clean Cu2O(111), C atom (in C5HF6O2; bonded to O and 2 C; one of 2 alike) of reacted hexafluoroacetylacetone (enol) (split into C5HF6O2 (on Cu) and H (on O)), surface coverage 0.81 nm⁻²
functional: HSE06 ΔSCF on r2SCAN+rVV10 geometries
remark: not checked against measurements; another termination may be more stable; the surface is metastable, as it has a lower form; includes a rearrangement of the slab; other products may be lower; less sure, as electrons probably drifted into a level that the hole pulls down
core-level C 1s binding-energy shift (relative to C bonded to O and 2 C in gaseous Hhfac, a mean over 2 such atoms): -2.53 eV

bare θ-TaN(0001), ending in Ta, C atom (in C2H5; bonded to 3 H and C, and to Ta of the surface) of reacted EtSH (split into C2H5 (on Ta), S (on Ta) and H (on Ta)), surface coverage 1.12 nm⁻²
functional: r2SCAN ΔSCF on r2SCAN+rVV10 geometries
remark: not checked against measurements; the surface is metastable, as it has a lower form; other products may be lower
core-level C 1s binding-energy shift (relative to C bonded to 3 H and C in gaseous EtSH, after adding the adsorbate-free surface's work function): -0.98 eV
initial-state part of the C 1s shift (relative to C bonded to 3 H and C in gaseous EtSH, after adding the adsorbate-free surface's work function): 2.13 eV
final-state (screening) part of the C 1s shift (relative to C bonded to 3 H and C in gaseous EtSH, after adding the adsorbate-free surface's work function): -3.11 eV

α-cristobalite SiO2(101) with 4.9 single silanols per nm², C atom (in C10H10LaO3; bonded to H, O and 2 C; one of 2 alike) of the adsorbed product of the step O-La(C5H5)2* + O3 → O-La(C5H5)(C5H5O3)* (earlier: LaCp3 binds at O-H and loses Cp as CpH), coverage 0.61 per nm²
functional: PBEsol ΔSCF on r2SCAN+rVV10 geometries
remark: not checked against measurements; the product may have lower forms; less sure, as electrons probably drifted into a level that the hole pulls down
core-level C 1s binding-energy shift (relative to C bonded to H, 2 C and La in gaseous LaCp3): 1.60 eV

4H-silicon carbide, Be–Mg defect pair (BeSi–MgSi), 4H polytype, charge -2, on the Si site with 4 C at 1.88 to 1.89 Å, atom: C with 1 Be at 1.77 Å, 2 Si at 1.84 to 1.85 Å and 1 Mg at 2.18 Å, 1.8 Å from the defect
functional: HSE06 ΔSCF on r2SCAN geometries
remark: such values missed their lab check; the ground state's spin is unsure; less sure, as charge may have moved towards the hole
ΔEB(C 1s) relative to the same site in the perfect lattice: -1.40 eV
C 1s core-level binding energy shift relative to the average over C sites in the perfect crystal: -1.43 eV

bare amorphous InGaZnO4, C atom (bonded to 3 H and Si; C-Si 1.85 Å) of intact adsorbed SiMe3(NHSiMe3), coverage 0.86 per nm²
functional: r2SCAN ΔSCF on r2SCAN+rVV10 geometries
remark: not checked against measurements; one small patch, and a learned potential made the glass; a bond of the surface opens
core-level C 1s binding-energy shift (relative to C bonded to 3 H and Si in gaseous SiMe3(NHSiMe3)): -0.29 eV

bare AlN(10-10), C atom (bonded to H and 2 C; C-C 1.38 to 1.39 Å; one of 2 alike) of intact adsorbed pyridine, coverage 1.08 per nm²
functional: HSE06 ΔSCF on r2SCAN+rVV10 geometries
remark: not checked against measurements; less sure, as electrons probably drifted into a level that the hole pulls down
core-level C 1s binding-energy shift (relative to C bonded to H and 2 C in gaseous pyridine, the lower in binding energy of 2 such): 0.24 eV

bare W(110), C atom (bonded to H, 2 C and Mo, and to W of the surface; C-C 1.45 to 1.53 Å, C-Mo 2.32 Å, C-surface W 2.33 Å) of intact adsorbed Mo(C6H6)2, coverage 0.88 per nm²
functional: r2SCAN ΔSCF on r2SCAN+rVV10 geometries
remark: not checked against measurements; partly dissociated, with a bond stretched by over 18%
core-level C 1s binding-energy shift (relative to C bonded to H, 2 C and Mo in gaseous Mo(C6H6)2, after adding the adsorbate-free surface's work function): -0.78 eV
initial-state part of the C 1s shift (relative to C bonded to H, 2 C and Mo in gaseous Mo(C6H6)2, after adding the adsorbate-free surface's work function): 1.55 eV
final-state (screening) part of the C 1s shift (relative to C bonded to H, 2 C and Mo in gaseous Mo(C6H6)2, after adding the adsorbate-free surface's work function): -2.33 eV

bare Rh(111), C atom (bonded to O and Co, and to Rh of the surface; one of 4 alike) of intact adsorbed dicobalt hexacarbonyl tert-butylacetylene, coverage 1.01 per nm²
functional: PBEsol ΔSCF on r2SCAN+rVV10 geometries
remark: not checked against measurements; partly dissociated, with a bond stretched by over 18%; at best metastable, as a reacted form is lower
core-level C 1s binding-energy shift (relative to C bonded to O and Co in gaseous CCTBA, a mean over 6 such atoms, after adding the adsorbate-free surface's work function): -2.40 eV

hydroxylated α-Al2O3(0001), with 15.3 bridging OH per nm², C atom (in C4H13AlN; bonded to 2 H, N and C) of the adsorbed product of the step O-H* + AlH3(NEtMe2) → O-AlH2(NEtMe2)* + H2, coverage 0.73 per nm²
functional: PBEsol ΔSCF on r2SCAN+rVV10 geometries
remark: not checked against measurements; the product may have lower forms
core-level C 1s binding-energy shift (relative to C bonded to 2 H, N and C in gaseous AlH3(NEtMe2)): -1.86 eV

bare Co(0001) slab, C atom (bonded to H and 2 C, and to Co of the surface; C-C 1.43 to 1.44 Å, C-surface Co 2.36 Å; one of 2 alike) of intact adsorbed PhSH, surface coverage 1.19 nm⁻²
functional: r2SCAN ΔSCF on r2SCAN+rVV10 geometries
remark: not checked against measurements; at best metastable, as a reacted form is lower
core-level C 1s binding-energy shift (relative to C bonded to H and 2 C in gaseous PhSH, C-C 1.39 to 1.40 Å, after adding the adsorbate-free surface's work function): -0.41 eV
initial-state part of the C 1s shift (relative to C bonded to H and 2 C in gaseous PhSH, C-C 1.39 to 1.40 Å, after adding the adsorbate-free surface's work function): 2.40 eV
final-state (screening) part of the C 1s shift (relative to C bonded to H and 2 C in gaseous PhSH, C-C 1.39 to 1.40 Å, after adding the adsorbate-free surface's work function): -2.81 eV

clean InAs(110), C atom (in C2H5Zn; bonded to 3 H and C) of the adsorbed product of the step ZnEt2 → ZnEt* + Et*, surface coverage 0.64 nm⁻²
functional: HSE06 ΔSCF on r2SCAN+rVV10 geometries
remark: not checked against measurements; the product may have lower forms
C 1s chemical shift with respect to C bonded to 3 H and C in diethylzinc vapor: -0.81 eV

fluorinated anatase TiO2(101), with 5.2 terminal F and 5.2 bridging F per nm², C atom (bonded to 3 H and C; C-C 1.49 Å) of intact adsorbed acetylacetone (enol), coverage 0.86 per nm²
functional: r2SCAN ΔSCF on r2SCAN+rVV10 geometries
remark: not checked against measurements; a bond of the surface opens
C 1s binding energy shift relative to C bonded to 3 H and C in gas-phase Hacac (1.50 Å from its heavy neighbor): 0.68 eV
initial-state part of the C 1s shift (relative to C bonded to 3 H and C in gaseous Hacac, 1.50 Å from its heavy neighbour): 1.88 eV
final-state (screening) part of the C 1s shift (relative to C bonded to 3 H and C in gaseous Hacac, 1.50 Å from its heavy neighbour): -1.20 eV

Si(100)-(2×1), with one F on each dimer atom, C atom (in C6H16NSi; bonded to H, N and 2 C; one of 2 alike) of reacted SiH3(NiPr2) (split into C6H16FNSi (with F from the slab, with no bond to the surface) and H (on Si)), coverage 0.85 per nm²
functional: HSE06 ΔSCF on r2SCAN+rVV10 geometries
remark: not checked against measurements; other products may be lower
core-level C 1s binding-energy shift (relative to C bonded to H, N and 2 C in gaseous SiH3(NiPr2)): -0.03 eV

β-Si3N4 (0001) with surface densities of 6.0 nm⁻² for NH2 and 6.0 nm⁻² for NH, C atom (in C4H12N2Sb; bonded to 3 H and N; one of 4 alike) of the adsorbed product of the step N-H* + Sb(NMe2)3 → N-Sb(NMe2)2* + HNMe2, surface coverage 0.67 nm⁻²
functional: HSE06 ΔSCF on r2SCAN+rVV10 geometries
remark: not checked against measurements; the product may have lower forms; less sure, as electrons probably drifted into a level that the hole pulls down
core-level C 1s binding-energy shift (relative to C bonded to 3 H and N in gaseous Sb(NMe2)3): -1.20 eV

bare Al(111), C atom (in CO; bonded to O, and to Al of the surface) of the adsorbed product of the step Ni(CO)4 → Ni(CO)3* + CO*, coverage 0.91 per nm²
functional: RPBE ΔSCF on r2SCAN+rVV10 geometries
remark: not checked against measurements; the product may have lower forms
C 1s BE shift (adsorbate-free surface WF added, ref. C bound to O and Ni in Ni(CO)4 gas): -4.16 eV

fluorinated monoclinic HfO2(001) surface with 7.6 bridging F atoms per nm², C atom (bonded to H and 2 O) of intact adsorbed HCOOH, surface coverage 0.95 nm⁻²
functional: PBEsol ΔSCF on r2SCAN+rVV10 geometries
remark: not checked against measurements; one of several forms of this termination; the surface is metastable, as it has a lower form; less sure, as electrons probably drifted into a level that the hole pulls down
C 1s core-electron binding energy shift (ΔCEBE) from C attached to H and 2 O in gaseous HCOOH: -0.55 eV

pristine β-Ga2O3(010), C atom (in C2H5Zn; bonded to 3 H and C) of reacted ZnEt2 (split into C2H5Zn (on Ga and O) and C2H5 (on Ga)), surface coverage 0.73 nm⁻²
functional: HSE06 ΔSCF on r2SCAN+rVV10 geometries
remark: not checked against measurements; the surface is metastable, as it has a lower form; other products may be lower
C 1s chemical shift with respect to C bonded to 3 H and C in diethylzinc vapor: 0.23 eV

hydroxylated wurtzite ZnO(10-10) with 3.0 on-top OH, 3.0 μ-OH and 3.0 H2O per square nanometre, C atom (in CHO2; bonded to H and 2 O) of reacted HCOOH (split into CHO2 (on Zn) and H (on O)), surface coverage 0.75 nm⁻²
functional: PBEsol ΔSCF on r2SCAN+rVV10 geometries
remark: not checked against measurements; other products may be lower; less sure, as electrons probably drifted into a level that the hole pulls down
C 1s core-electron binding energy shift (ΔCEBE) from C attached to H and 2 O in gaseous HCOOH: -2.68 eV

bare TiN(100), C atom (in CH3Al; bonded to 3 H and Al, and to Ti of the surface) of the adsorbed product of the step AlMe2* → AlMe* + Me* (earlier: AlMe3 monomer dissociates at its bond to Me), coverage 0.86 per nm²
functional: r2SCAN ΔSCF on r2SCAN+rVV10 geometries
remark: not checked against measurements; the program warned about the relaxation's electronic state; the product may have lower forms
vacuum-referenced C 1s BE shift (adsorbate-free substrate's work function added) from the vapor-phase AlMe3 value for C with bonds to 3 H and Al: -2.80 eV
initial-state part of the C 1s shift (relative to C bonded to 3 H and Al in gaseous AlMe3, after adding the adsorbate-free surface's work function): -0.10 eV
final-state (screening) part of the C 1s shift (relative to C bonded to 3 H and Al in gaseous AlMe3, after adding the adsorbate-free surface's work function): -2.70 eV

monoclinic zirconia (P21/c, monoclinic), Al–C defect pair (AlZr–CO), charge +3, on the O site with 3 Zr at 2.05 to 2.16 Å, atom: C with 2 O at 1.27 to 1.32 Å and 1 Al at 1.94 Å, part of the defect
functional: r2SCAN ΔSCF
remark: such values missed their lab check; less sure, as charge may have moved towards the hole
C 1s BE shift referenced to the C_i defect with charge +4: -3.46 eV
final-state relaxation contribution to the C 1s BE shift (reference: C interstitial at charge +4): -0.15 eV

clean (0001) surface of hexagonal La2O3, C atom (in CHO2; bonded to H and 2 O) of reacted HCOOH (split into CHO2 (on La) and H (on O)), surface coverage 0.83 nm⁻²
functional: r2SCAN ΔSCF on r2SCAN+rVV10 geometries
remark: not checked against measurements; other products may be lower; a little less sure, as it converged slowly
C 1s core-electron binding energy shift (ΔCEBE) from C attached to H and 2 O in gaseous HCOOH: -2.69 eV
carbon 1s shift, final-state (screening) part, relative to C bonded to H and 2 O in gaseous HCOOH: -1.99 eV

bare Cu(111) slab, C atom (bonded to H and C, and to 3 Cu of the surface; one of 2 alike) of intact adsorbed C2H2, surface coverage 1.14 nm⁻²
functional: PBEsol ΔSCF on r2SCAN+rVV10 geometries
remark: not checked against measurements
vacuum-referenced C 1s binding-energy shift ΔEb (adsorbate-free work function φ added) from C attached to H and C in gaseous C2H2: -2.74 eV

bare Mo(110) slab, C atom (in C10H9Ni; bonded to 2 C, and to 3 Mo of the surface) of reacted NiCp2 (split into C10H9Ni (on Mo) and H (on Mo)), surface coverage 0.89 nm⁻²
functional: RPBE ΔSCF on r2SCAN+rVV10 geometries
remark: not checked against measurements; other products may be lower
C 1s BE shift from C with 4 bonded H neighbors in CH4 vapor (WF of the adsorbate-free surface added): -2.71 eV

bare Pd(111) slab, C atom (bonded to O and Mo, and to Pd of the surface; one of 2 alike) of intact adsorbed Mo(CO)6, surface coverage 0.95 nm⁻²
functional: r2SCAN ΔSCF on r2SCAN+rVV10 geometries
remark: not checked against measurements; at best metastable, as a reacted form is lower
C 1s core-level shift (work function of the adsorbate-free surface added) with respect to C bound to O and Mo in gaseous molybdenum hexacarbonyl: -2.42 eV
initial-state part of the C 1s shift (relative to C bonded to O and Mo in gaseous hexacarbonylmolybdenum, after adding the adsorbate-free surface's work function): 0.28 eV
final-state (screening) part of the C 1s shift (relative to C bonded to O and Mo in gaseous hexacarbonylmolybdenum, after adding the adsorbate-free surface's work function): -2.70 eV

SiO2 on the (0001) and (000-1) surfaces of 4H-SiC, C atom (bonded to 1 H at 1.10 Å and 3 Si at 1.86 to 1.87 Å; bonded to the added H; 1.0 Å into the 4H-SiC from the interface at the Si face (0001) of 4H-SiC) at a Si vacancy with added 2 H (charge 0; 3.0 Å into the 4H-SiC from the interface at the Si face (0001) of 4H-SiC) in a stack
functional: PBEsol ΔSCF on HSE06 geometries
remark: atoms' shifts narrowly missed their lab check; one small model of the interface
ΔBE (C 1s, same atom, with defect minus without): -0.03 eV
initial-state part of the defect-induced C 1s BE shift (same atom, with vs. without the defect): -0.33 eV
final-state relaxation contribution to the C 1s BE shift vs. the same atom with no defect: 0.30 eV

bare MgO(100), C atom (in C4F5; bonded to 2 C and F; C-C 1.33 to 1.40 Å, C-F 1.44 Å) of reacted hexafluorobutadiene (split into C4F5 (on Mg and O) and F (on Mg)), coverage 0.71 per nm²
functional: r2SCAN ΔSCF on r2SCAN+rVV10 geometries
remark: not checked against measurements; other products may be lower
shift in C 1s binding energy relative to the C with 2 C and F neighbours in gaseous C4F6: -2.35 eV
initial-state part of the C 1s shift (relative to C bonded to 2 C and F in gaseous C4F6): -1.21 eV
final-state (screening) part of the C 1s shift (relative to C bonded to 2 C and F in gaseous C4F6): -1.14 eV

bare Ru(0001) slab, C atom (bonded to 3 H and Si; one of 2 alike) of intact adsorbed SiMe2Cl2, surface coverage 0.99 nm⁻²
functional: r2SCAN ΔSCF on r2SCAN+rVV10 geometries
remark: not checked against measurements; at best metastable, as a reacted form is lower; the hole is probably overscreened in this small cell
core-level C 1s binding-energy shift (relative to C bonded to 3 H and Si in gaseous SiMe2Cl2, after adding the adsorbate-free surface's work function): -0.72 eV
final-state (screening) part of the C 1s shift (relative to C bonded to 3 H and Si in gaseous SiMe2Cl2, after adding the adsorbate-free surface's work function): -2.10 eV

C-type (bixbyite) In2O3(111) without adsorbates, C atom (bonded to 3 H and C; C-C 1.52 Å) of intact adsorbed iPrOH, surface coverage 0.56 nm⁻²
functional: r2SCAN ΔSCF on r2SCAN+rVV10 geometries
remark: not checked against measurements
core-level C 1s binding-energy shift (relative to C bonded to 3 H and C in gaseous iPrOH, 1.52 Å from its heavy neighbour): -0.56 eV
initial-state part of the C 1s shift (relative to C bonded to 3 H and C in gaseous iPrOH, 1.52 Å from its heavy neighbour): 0.57 eV
final-state (screening) part of the C 1s shift (relative to C bonded to 3 H and C in gaseous iPrOH, 1.52 Å from its heavy neighbour): -1.13 eV

pristine Si0.5Ge0.5(100) with buckled dimers in a p(2×2) arrangement, C atom (in CH3In; bonded to 3 H and In) of reacted InMe3 (split into CH3In (on Ge and Si), CH3 (on Ge) and CH3 (on Si)), surface coverage 0.82 nm⁻²
functional: r2SCAN ΔSCF on r2SCAN+rVV10 geometries
remark: not checked against measurements; one random arrangement of the alloy; other products may be lower
C 1s core-level shift relative to C bonded to 3 H and In in gas-phase InMe3: -0.87 eV
initial state contribution to the C 1s XPS shift relative to C bonded to 3 H and In in InMe3 vapour: 1.17 eV
core-hole screening contribution to the carbon 1s shift relative to C bonded to 3 H and In in gaseous InMe3: -2.04 eV